Simulation summary

Compound, Case, Functional, Remark, Result
the coincidence interface of tetragonal MoSi2(110) with N-terminated TiN(111), "matched at 4:9 surface cells, rotated by 0.1°, TiN strained by 0.9% and 0.6%", RPBE, the same calculation in r2SCAN missed its lab check; an idealized interface; a lower structure may exist, "work of adhesion (W_adh) 1.73 J m-2; work of separation for a clean split at the interface, with no atoms transferred between the faces 2.51 J m-2"
bcc Mo(001) / Al-terminated CsCl-type RuAl(001) junction, "lowest layer listed first, strain within 2.8%, close-packed rows parallel", DFT (r2SCAN), this method missed its lab check; an idealized interface; it has moments that may be an artifact, "Mo/RuAl work of adhesion, Mo lower and RuAl upper 4.12 J m-2"
bcc Nb(110) / bcc W(110) junction, "lowest layer listed first, strain within 2.1%, close-packed rows parallel", DFT-PBEsol, the same calculation in r2SCAN missed its lab check; an idealized interface, "Nb/W work of adhesion, Nb lower and W upper 6.23 J m-2"
fcc Rh(111) / 7 atomic planes of Ta-terminated WC-type TaN(0001) / fcc Rh(111) junction, "stack listed bottom to top, 16:13:16 surface unit cells, maximum strain 1%, twist between close-packed rows of successive crystals 14° then 14°, leads twinned", RPBE, the same calculation in r2SCAN missed its lab check; an idealized interface, work of adhesion per unit area of the upper Rh to the TaN 4.97 J m-2
coincidence interface of NiAl(110) with N-terminated wurtzite AlN(000-1), "8:11 lattice match, 12.4° rotation, strains of 3.7% and -2.7% in AlN", RPBE, "the same calculation in r2SCAN missed its lab check; an idealized interface; the partner is strained, as a thick film wouldn't be; a lower structure may exist; depends a little on the partner's thickness", work of adhesion (W_adh) 2.77 J m-2
the L12 Al3Sc(111) / 1 atomic plane of rock-salt TiN(001) / L12 Al3Sc(111) junction, "listed from the bottom up, matched at 3:10:3 surface cells, strained by up to 2.3%, close-packed rows parallel, the two leads aligned", DFT-PBEsol, the same calculation in r2SCAN missed its lab check; an idealized interface, adhesive work between TiN and the Al3Sc above it 1.81 J m-2
C11b WSi2(110) / 4 atomic planes of bcc Ta(110) / C11b WSi2(110) junction, "bottom-to-top order, 3:7:3 commensurate interface supercell (surface cells per layer), max. strain 1.9%, layer-to-layer twist of close-packed rows 6°, then 6°", DFT (r2SCAN), this method missed its lab check; an idealized interface, Wad of the Ta/upper WSi2 interface 4.64 J m-2
the bcc W(110) / FeB-type TiSi(010) junction, "listed from the bottom up, matched at 9:2 surface cells, strained by up to 2.5%, each crystal's close-packed rows turned from the last one's by 4°", DFT (r2SCAN), this method missed its lab check; an idealized interface; it has moments that may be an artifact, "W/TiSi work of adhesion, W lower and TiSi upper 4.07 J m-2"
"Mo(110)/TaC(001)/Mo(110) stack (bcc Mo, 4 atomic planes of rocksalt TaC)", "bottom-to-top order, 7:5:7 commensurate interface supercell (surface cells per layer), max. strain 0.8%, layer-to-layer twist of close-packed rows 9°, then 9°", DFT-PBEsol, the same calculation in r2SCAN missed its lab check; an idealized interface, work of adhesion per unit area of the upper Mo to the TaC 3.62 J m-2
bcc Mo(110) / Al-terminated Cmmm Al2Ti(001) junction, "lower crystal first, 14:4 ratio of surface cells, max. strain 2.4%, 5° between close-packed directions of adjacent crystals", DFT (r2SCAN), this method missed its lab check; an idealized interface, "Mo/Al2Ti work of adhesion, Mo lower and Al2Ti upper 3.76 J m-2"
hcp Ru(0001) / Sc-terminated C15 Al2Sc(111) junction, "listed bottom to top, 4:1 surface-cell match, strain ≤ 0.6%, close-packed rows parallel", RPBE, the same calculation in r2SCAN missed its lab check; an idealized interface, "Ru/Al2Sc work of adhesion, Ru lower and Al2Sc upper 3.55 J m-2"
"Rh(111) / Ir(111) heterojunction, both fcc", "lowest layer listed first, strain within 0.6%, close-packed rows parallel", DFT (r2SCAN), this method missed its lab check; an idealized interface; it has moments that may be an artifact, "Rh/Ir work of adhesion, Rh lower and Ir upper 4.81 J m-2"
L12 Al3Sc(111) / 4 atomic planes of W2N (fcc metal with ordered N in half of its octahedral holes)(001) / L12 Al3Sc(111) junction, "listed from the bottom up, matched at 3:5:3 surface cells, strained by up to 3.1%, close-packed rows parallel, the two leads twinned", DFT-PBEsol, the same calculation in r2SCAN missed its lab check; an idealized interface, adhesive work between W2N and the Al3Sc above it 2.91 J m-2
3 atomic planes of N-terminated cubic (rock-salt) TiN(111) sandwiched between two bcc W(110) electrodes, "stack given from the bottom up, 10/9/10 in-plane cell matching, maximum strain 1.3%, parallel close-packed rows", RPBE, the same calculation in r2SCAN missed its lab check; an idealized interface, work of adhesion per unit area of the upper W to the TiN 3.23 J m-2
L12 Al3Sc(111) / Si-terminated fluorite NiSi2(111) junction, "lower crystal first, 3:7 ratio of surface cells, max. strain 0.3%, 11° between close-packed directions of adjacent crystals", DFT (r2SCAN), this method missed its lab check; an idealized interface, work of adhesion between Al3Sc (bottom) and NiSi2 (top) 1.82 J m-2
Mo(110) under a methylated silica monolayer that faces it with 2 methyl groups and 2 hydroxyl groups per Si8O12 cell, a proxy for a low-k dielectric, RPBE+D4, not checked against measurements; an idealized interface; its dispersion energy is unsure, work of adhesion (W_adh) 0.331 J m-2
hcp Ru(0001) / Pnma Rh2Si(010) junction, "lower crystal first, 12:2 ratio of surface cells, max. strain 2.4%, 3° between close-packed directions of adjacent crystals", DFT (r2SCAN), this method missed its lab check; an idealized interface, "Ru/Rh2Si work of adhesion, Ru lower and Rh2Si upper 4.08 J m-2"
junction of (111)-oriented fcc rhodium with (0001)-oriented C40-phase VSi2, "listed bottom to top, 3:1 surface-cell match, strain ≤ 1.4%, close-packed rows parallel", DFT-PBEsol, the same calculation in r2SCAN missed its lab check; an idealized interface, "Rh/VSi2 work of adhesion, Rh lower and VSi2 upper 5.30 J m-2"
the coincidence interface of Rh(111) with Ti-terminated TiN(111), "matched at 16:13 surface cells, rotated by 13.9°, TiN strained by -0.4% and -0.4%", DFT-PBEsol, the same calculation in r2SCAN missed its lab check; an idealized interface; its electronic or magnetic state is unsure, work of adhesion (W_adh) 5.68 J m-2
two-terminal structure with fcc Ir(111) leads joined by a bcc Mo(110) film of 7 atomic layers, "bottom-to-top order, 15:14:15 commensurate interface supercell (surface cells per layer), max. strain 1.4%, layer-to-layer twist of close-packed rows 11°, then 11°, top and bottom electrodes aligned", DFT (r2SCAN), this method missed its lab check; an idealized interface, work of adhesion between the molybdenum and the upper iridium 5.20 J m-2
the C11b MoSi2(110) / 7 atomic planes of N-terminated rock-salt TaN(111) / C11b MoSi2(110) junction, "listed from the bottom up, matched at 3:7:3 surface cells, strained by up to 3.3%, each crystal's close-packed rows turned from the last one's by 19° then 19°", DFT-PBEsol, the same calculation in r2SCAN missed its lab check; an idealized interface, adhesive work between TaN and the MoSi2 above it 1.59 J m-2
two-terminal structure with fcc Cu(111) leads joined by a bcc Mo(110) film of 2 atomic layers, "stack listed bottom to top, 10:8:10 surface unit cells, maximum strain 1.1%, twist between close-packed rows of successive crystals 6° then 6°, leads twinned", DFT (r2SCAN), this method missed its lab check; an idealized interface, work of adhesion between the molybdenum and the upper copper 3.48 J m-2
Al-terminated θ-CuAl2(110) / 1 atomic plane of rock-salt TiN(001) / Al-terminated θ-CuAl2(110) junction, "bottom-to-top order, 5:12:5 commensurate interface supercell (surface cells per layer), max. strain 2.8%, layer-to-layer twist of close-packed rows 16°, then 16°", RPBE, the same calculation in r2SCAN missed its lab check; an idealized interface, adhesive work between TiN and the CuAl2 above it 0.90 J m-2
coincidence interface of CoAl(110) with Si-terminated 3C-SiC(111), "8:11 lattice match, 12.4° rotation, strains of 3.1% and -3.3% in SiC", r2SCAN+rVV10, the same calculation in r2SCAN missed its lab check; an idealized interface; the interface was relaxed in a higher electronic state; its electronic or magnetic state is unsure, work of adhesion (W_adh) 3.80 J m-2